Computed values

When InGaZnO4:Ge (R3m) at a doping concentration of 4.9×10²⁰ cm⁻³ (4% of In replaced) (crystal with Ga and Zn in separate layers, periodic array of neutral dopants, at the undoped r2SCAN lattice, no spin-orbit coupling) is calculated with LAK on r2SCAN geometries (remark: the same calculation in HSE06 missed its lab check), the ΔE_BM (pristine host, rigid-band model, equal electron density) is 0.766 eV, the rigid-band conductivity effective mass of the pure host at the same free-electron density is 0.359 mₑ and the unscreened intraband plasma energy ħω_p of the dopant-free host with the Fermi level rigidly shifted to the same electron density is 1.37 eV.
We ran HSE06 on r2SCAN geometries on ZnTe (space group F-43m) doped with 5.6×10²⁰ cm⁻³ Br occupying 3.12% of the Te sublattice (periodic array of neutral dopants, at the undoped r2SCAN+rVV10 lattice, no spin-orbit coupling) (remark: this method missed its lab check) and found that its ΔE_BM (pristine host, rigid-band model, equal electron density) is 0.685 eV, its rigid-band conductivity effective mass of the pure host at the same free-electron density is 0.246 mₑ and its unscreened intraband plasma energy ħω_p of the dopant-free host with the Fermi level rigidly shifted to the same electron density is 1.76 eV.
We ran TASK on r2SCAN geometries on crystalline InGaZnO4 (R3m) at a substitutional B doping level of 3.1×10²¹/cm³ (Zn-site fraction 25%) (crystal with Ga and Zn in separate layers, periodic array of neutral dopants, at the undoped r2SCAN lattice, site symmetry m, no spin-orbit coupling) (remark: the same calculation in HSE06 missed its lab check; the host is distorted throughout the cell; another form is close in energy, and other methods may prefer it) and found that its ΔE_BM (pristine host, rigid-band model, equal electron density) is 1.906 eV, its rigid-band conductivity effective mass of the pure host at the same free-electron density is 0.655 mₑ and its unscreened intraband plasma energy ħω_p of the dopant-free host with the Fermi level rigidly shifted to the same electron density is 2.54 eV.
We ran r²SCAN on β-Ga2O3:Ta (C2/m) with [Ta] = 3.2×10²¹ cm⁻³ (8.33% of the Ga sites) (periodic array of neutral dopants, site beside 6 O, at the undoped r2SCAN lattice, site symmetry m, no spin-orbit coupling) (remark: the same calculation in HSE06 missed its lab check; dopant states pin the Fermi level, so the carrier count is an estimate) and found that its ΔE_BM (pristine host, rigid-band model, equal electron density) is 1.579 eV, its rigid-band conductivity effective mass of the pure host at the same free-electron density is 0.528 mₑ and its unscreened intraband plasma energy ħω_p of the dopant-free host with the Fermi level rigidly shifted to the same electron density is 2.36 eV.
When GaSb (space group F-43m) doped with 5.5×10²⁰ cm⁻³ Si occupying 3.12% of the Sb sublattice (periodic array of neutral dopants, at the undoped r2SCAN+rVV10 lattice, no spin-orbit coupling) is calculated with TASK on r2SCAN geometries (remark: the same calculation in HSE06 missed its lab check), the rigid-band blue shift of the absorption edge of the undoped host at the same hole density is 0.504 eV, the optical mass m_opt of the pristine host in the rigid-band approximation (RBA) at equivalent hole doping is 0.306 mₑ and the unscreened plasma frequency ħω_p (rigid-band model of the undoped host, same hole density) is 1.57 eV.
When heavily silicon-doped GaAlAs2 (P-4m2) with 12.5% gallium-site substitution (1.4×10²¹ cm⁻³) (ordered alloy, periodic array of neutral dopants, at the undoped r2SCAN lattice, no spin-orbit coupling) is calculated with HSE06 on r2SCAN geometries (remark: this method missed its lab check; the sampled k-points may miss some valleys), the increase in the absorption threshold energy on adding the same number of electrons to the undoped host in jellium is 0.457 eV, the optical effective mass for the same electron doping modelled by a uniform neutralising background instead of dopants is 0.354 mₑ and the intraband plasma frequency of the pure host at equal electron doping with a homogeneous neutralizing background is 2.31 eV.
We ran r²SCAN on Ce-doped MgZnO2 (Pmc2₁), 12.5% Ce_Mg, 2.6×10²¹ cm⁻³ (ordered alloy, periodic array of neutral dopants, at the undoped r2SCAN lattice, no spin-orbit coupling) (remark: the same calculation in HSE06 missed its lab check) and found that its ΔE_BM (pristine host, rigid-band model, equal electron density) is 1.588 eV, its rigid-band conductivity effective mass of the pure host at the same free-electron density is 0.601 mₑ and its unscreened intraband plasma energy ħω_p of the dopant-free host with the Fermi level rigidly shifted to the same electron density is 2.46 eV.
When Ge (Fd-3m) substitutionally doped with 1.4×10²¹ cm⁻³ Mg (3.12 at.%) (periodic array of neutral dopants, at the undoped r2SCAN lattice, no spin-orbit coupling, conduction band edge taken at L) is calculated with r²SCAN (remark: the same calculation in HSE06 missed its lab check), the rigid-band blue shift of the absorption edge of the undoped host at the same hole density is 1.310 eV, the optical mass m_opt of the pristine host in the rigid-band approximation (RBA) at equivalent hole doping is 0.359 mₑ and the unscreened plasma frequency ħω_p (rigid-band model of the undoped host, same hole density) is 3.24 eV.
When MgZnO2 (Pmc21) with In on 3.12% of the Mg sites (6.6×10²⁰ cm⁻³) (ordered alloy, periodic array of neutral dopants, at the undoped r2SCAN lattice, no spin-orbit coupling) is calculated with TASK on r2SCAN geometries (remark: the same calculation in HSE06 missed its lab check), the ΔE_BM (pristine host, rigid-band model, equal electron density) is 0.695 eV, the rigid-band conductivity effective mass of the pure host at the same free-electron density is 0.459 mₑ and the unscreened intraband plasma energy ħω_p of the dopant-free host with the Fermi level rigidly shifted to the same electron density is 1.41 eV.
We ran HSE06 on r2SCAN geometries on MgZnO2 (Pmc21) with In on 6.25% of the Mg sites (1.3×10²¹ cm⁻³) (ordered alloy, periodic array of neutral dopants, at the undoped r2SCAN lattice, no spin-orbit coupling) (remark: this method missed its lab check) and found that its ΔE_BM (pristine host, rigid-band model, equal electron density) is 1.117 eV, its rigid-band conductivity effective mass of the pure host at the same free-electron density is 0.488 mₑ and its unscreened intraband plasma energy ħω_p of the dopant-free host with the Fermi level rigidly shifted to the same electron density is 1.93 eV.
We ran HSE06 on r2SCAN geometries on In2O3 (Ia-3) with Te on 3.12% of the In sites (9.5×10²⁰ cm⁻³) (periodic array of neutral dopants, site beside 6 O, at the undoped r2SCAN lattice, site symmetry 3, no spin-orbit coupling) (remark: this method missed its lab check; another form is close in energy, and other methods may prefer it) and found that its ΔE_BM (pristine host, rigid-band model, equal electron density) is 1.213 eV, its rigid-band conductivity effective mass of the pure host at the same free-electron density is 0.375 mₑ and its unscreened intraband plasma energy ħω_p of the dopant-free host with the Fermi level rigidly shifted to the same electron density is 1.87 eV.
We ran r²SCAN on Zn2SnO4 (P4122) doped with 1.5×10^21 cm^-3 In on Zn sites (6.25% substitution) (periodic array of neutral dopants, site beside 6 O, at the undoped r2SCAN lattice, site symmetry 2, no spin-orbit coupling) (remark: the same calculation in HSE06 missed its lab check; another form is close in energy, and other methods may prefer it) and found that its ΔE_BM (pristine host, rigid-band model, equal electron density) is 1.375 eV, its rigid-band conductivity effective mass of the pure host at the same free-electron density is 0.471 mₑ and its unscreened intraband plasma energy ħω_p of the dopant-free host with the Fermi level rigidly shifted to the same electron density is 2.13 eV.
When ZnTe (space group F-43m) doped with 5.6×10²⁰ cm⁻³ P occupying 3.12% of the Te sublattice (periodic array of neutral dopants, at the undoped r2SCAN+rVV10 lattice, no spin-orbit coupling) is calculated with TASK on r2SCAN geometries (remark: the same calculation in HSE06 missed its lab check), the upward shift of the absorption onset energy is 0.232 eV, the hole Drude effective mass is 0.528 mₑ and the intraband plasma frequency is 1.20 eV.
We ran LAK on r2SCAN geometries on GaSb (F-43m) with Cd on 6.25% of the Ga sites (1.1×10²¹ cm⁻³) (periodic array of neutral dopants, at the undoped r2SCAN+rVV10 lattice, no spin-orbit coupling) (remark: the same calculation in HSE06 missed its lab check) and found that its rigid-band blue shift of the absorption edge of the undoped host at the same hole density is 0.706 eV, its optical mass m_opt of the pristine host in the rigid-band approximation (RBA) at equivalent hole doping is 0.354 mₑ and its unscreened plasma frequency ħω_p (rigid-band model of the undoped host, same hole density) is 2.07 eV.
When GaSb (F-43m) with Cd on 1.56% of the Ga sites (2.7×10²⁰ cm⁻³) (periodic array of neutral dopants, at the undoped r2SCAN+rVV10 lattice, no spin-orbit coupling) is calculated with LAK on r2SCAN geometries (remark: the same calculation in HSE06 missed its lab check), the upward shift of the absorption onset energy is 0.278 eV, the hole Drude effective mass is 0.321 mₑ and the intraband plasma frequency is 1.09 eV.
When GaAlAs2 (P-4m2) with Be on 12.5% of the Al sites (1.4×10²¹ cm⁻³) (ordered alloy, periodic array of neutral dopants, at the undoped r2SCAN lattice, no spin-orbit coupling) is calculated with r²SCAN (remark: the same calculation in HSE06 missed its lab check), the rigid-band blue shift of the absorption edge of the undoped host at the same hole density is 0.392 eV, the optical mass m_opt of the pristine host in the rigid-band approximation (RBA) at equivalent hole doping is 0.510 mₑ and the unscreened plasma frequency ħω_p (rigid-band model of the undoped host, same hole density) is 1.92 eV.
We ran TASK on r2SCAN geometries on ZnTe (F-43m) with Cl on 1.56% of the Te sites (2.8×10²⁰ cm⁻³) (periodic array of neutral dopants, at the undoped r2SCAN+rVV10 lattice, no spin-orbit coupling) (remark: the same calculation in HSE06 missed its lab check) and found that its ΔE_BM (pristine host, rigid-band model, equal electron density) is 0.432 eV, its rigid-band conductivity effective mass of the pure host at the same free-electron density is 0.251 mₑ and its unscreened intraband plasma energy ħω_p of the dopant-free host with the Fermi level rigidly shifted to the same electron density is 1.24 eV.
When MgZnO2 (Pmc21) with Mo on 3.12% of the Zn sites (6.6×10²⁰ cm⁻³) (ordered alloy, periodic array of neutral dopants, at the undoped r2SCAN lattice, site symmetry 1, no spin-orbit coupling) is calculated with LAK on r2SCAN geometries (remark: the same calculation in HSE06 missed its lab check; another form is close in energy, and other methods may prefer it), the ΔE_BM (pristine host, rigid-band model, equal electron density) is 0.746 eV, the rigid-band conductivity effective mass of the pure host at the same free-electron density is 0.441 mₑ and the unscreened intraband plasma energy ħω_p of the dopant-free host with the Fermi level rigidly shifted to the same electron density is 1.44 eV.
When ZnSe (F-43m) with N on 1.56% of the Se sites (3.4×10²⁰ cm⁻³) (periodic array of neutral dopants, at the undoped r2SCAN lattice, no spin-orbit coupling) is calculated with LAK on r2SCAN geometries (remark: the same calculation in HSE06 missed its lab check), the rigid-band blue shift of the absorption edge of the undoped host at the same hole density is 0.178 eV, the optical mass m_opt of the pristine host in the rigid-band approximation (RBA) at equivalent hole doping is 0.702 mₑ and the unscreened plasma frequency ħω_p (rigid-band model of the undoped host, same hole density) is 0.821 eV.
We ran r2SCAN on r2SCAN+rVV10 geometries on γ-InSe (R3m) with P on 3.12% of the Se sites (5.3×10²⁰ cm⁻³) (bulk layered crystal, periodic array of neutral dopants, site beside 3 In (in its layer's lower half, along z), at the undoped r2SCAN+rVV10 lattice, site symmetry 3m, no spin-orbit coupling) (remark: the same calculation in HSE06 missed its lab check; another form is close in energy, and other methods may prefer it) and found that its rigid-band blue shift of the absorption edge of the undoped host at the same hole density is 0.611 eV, its optical mass m_opt of the pristine host in the rigid-band approximation (RBA) at equivalent hole doping is 0.548 mₑ and its unscreened plasma frequency ħω_p (rigid-band model of the undoped host, same hole density) is 1.16 eV.
When MgZnO2 (space group 26, Pmc2₁) with an Ce concentration of 6.6×10²⁰ cm⁻³ on Mg sites (3.12% of them) (ordered alloy, periodic array of neutral dopants, at the undoped r2SCAN lattice, no spin-orbit coupling) is calculated with LAK on r2SCAN geometries (remark: the same calculation in HSE06 missed its lab check), the ΔE_BM (pristine host, rigid-band model, equal electron density) is 0.746 eV, the rigid-band conductivity effective mass of the pure host at the same free-electron density is 0.441 mₑ and the unscreened intraband plasma energy ħω_p of the dopant-free host with the Fermi level rigidly shifted to the same electron density is 1.44 eV.
When InSb (F-43m) with S on 6.25% of the Sb sites (9.0×10²⁰ cm⁻³) (periodic array of neutral dopants, at the undoped r2SCAN+rVV10 lattice, no spin-orbit coupling) is calculated with LAK on r2SCAN geometries (remark: the same calculation in HSE06 missed its lab check), the ΔE_BM (pristine host, rigid-band model, equal electron density) is 1.071 eV, the rigid-band conductivity effective mass of the pure host at the same free-electron density is 0.210 mₑ and the unscreened intraband plasma energy ħω_p of the dopant-free host with the Fermi level rigidly shifted to the same electron density is 2.43 eV.
We ran HSE06 on r2SCAN geometries on hexagonal wurtzite-phase CdS, space group P6₃mc (No. 186), with In on 6.25% of the Cd sites (1.2×10^21 cm^-3) (periodic array of neutral dopants, at the undoped r2SCAN+rVV10 lattice, no spin-orbit coupling) (remark: this method missed its lab check) and found that its ΔE_BM (pristine host, rigid-band model, equal electron density) is 1.634 eV, its rigid-band conductivity effective mass of the pure host at the same free-electron density is 0.481 mₑ and its unscreened intraband plasma energy ħω_p of the dopant-free host with the Fermi level rigidly shifted to the same electron density is 1.89 eV.
When InGaZnO4:Ta (R3m) at a doping concentration of 4.9×10²⁰ cm⁻³ (4% of In replaced) (crystal with Ga and Zn in separate layers, periodic array of neutral dopants, at the undoped r2SCAN lattice, no spin-orbit coupling) is calculated with r²SCAN (remark: the same calculation in HSE06 missed its lab check), the ΔE_BM (pristine host, rigid-band model, equal electron density) is 1.141 eV, the rigid-band conductivity effective mass of the pure host at the same free-electron density is 0.415 mₑ and the unscreened intraband plasma energy ħω_p of the dopant-free host with the Fermi level rigidly shifted to the same electron density is 1.81 eV.
When bulk GaSb (F-43m) in which C substitutes for 6.25% of the Sb (N_C = 1.1×10²¹ cm⁻³) (periodic array of neutral dopants, at the undoped r2SCAN+rVV10 lattice, no spin-orbit coupling) is calculated with r²SCAN (remark: the same calculation in HSE06 missed its lab check), the rigid-band blue shift of the absorption edge of the undoped host at the same hole density is 0.711 eV, the optical mass m_opt of the pristine host in the rigid-band approximation (RBA) at equivalent hole doping is 0.348 mₑ and the unscreened plasma frequency ħω_p (rigid-band model of the undoped host, same hole density) is 2.09 eV.
We ran HSE06 on r2SCAN geometries on CdTe (space group F-43m) doped with 9.0×10²⁰ cm⁻³ Na occupying 6.25% of the Cd sublattice (periodic array of neutral dopants, at the undoped r2SCAN+rVV10 lattice, no spin-orbit coupling) (remark: this method missed its lab check) and found that its rigid-band blue shift of the absorption edge of the undoped host at the same hole density is 0.392 eV, its optical mass m_opt of the pristine host in the rigid-band approximation (RBA) at equivalent hole doping is 0.616 mₑ and its unscreened plasma frequency ħω_p (rigid-band model of the undoped host, same hole density) is 1.42 eV.